Calculated properties

B3LYP-D4/C-PCM with no outer waters predicts that aqueous [TiO(C2H6O7P2)(H2O)3] (distorted octahedral, singlet, ligand bound by 2 phosphoryl O, protonated at alcohol O and phosphoryl O ×2; ligand, in any protonation state: 1-hydroxyethane-1,1-diphosphonate) has a shortest bond length from Ti to the ligand's phosphoryl O of 1.965 Å, a longest bond length from Ti to the ligand's phosphoryl O of 1.989 Å, a bond length from Ti to oxo of 1.636 Å, a shortest bond length from Ti to water of 2.112 Å and a longest bond length from Ti to water of 2.366 Å.